Calculated properties

r2SCAN ΔSCF predicts that a Ga atom (neighbours O at 1.85, 1.85, 1.87 and 1.87 Å; nearest metal Ga at 2.89 Å) in glassy Ga2O3 (defect-free, quenched sample 1) (remark: not checked against measurements; a learned potential made the glass) has a core-level Ga 2p binding-energy shift (relative to its element's mean in the defect-free film) of 0.29 eV.
LAK ΔSCF on r2SCAN geometries predicts that a Ga atom (with a share of the trapped electrons; neighbours O at 1.86, 1.89 and 1.95 Å; nearest metal Ga at 2.58 Å; 1.44 Å from the defect) at an O vacancy holding one H (charge -1; as H on metal; the missing O was bonded to 2 Ga and 1 Zn; nearest metals Ga at 1.4 Å, Ga at 1.4 Å, Zn at 1.9 Å, Ga at 3.8 Å and In at 3.8 Å) in amorphous InGaZnO4 of low density (5.24 g/cm³) (remark: not checked against measurements; a learned potential made the glass; metals trap two of the electrons, and in HSE06 such forms are almost never as stable as charge +1; without the cell's charged background, about 0.2 eV higher per unit of positive charge) has a core-level Ga 2p binding-energy shift (relative to its element's mean in the defect-free film) of -0.41 eV.